PET-MAD-S 1.6 (machine-learned potential) run on SrCa₃Zn₂As₄ [Amm2] finished: compression modulus = 38 GPa